Computed values

Q: What does r2SCAN+rVV10 give for hexafluoroacetylacetone (enol) adsorbed on bare Rh(111) (coverage 1.01 × 10¹⁴ cm⁻², molecular state)?
A: The length of the shortest adsorbate-to-surface O-Rh bond is 2.05 angstrom, the length of the shortest adsorbate-to-surface C-Rh bond is 2.08 angstrom, the largest Δd(C-O) on adsorption is 0.135 angstrom, the largest Δd(C-C) on adsorption is 0.074 angstrom and the largest Δd(C-F) on adsorption is 0.018 angstrom.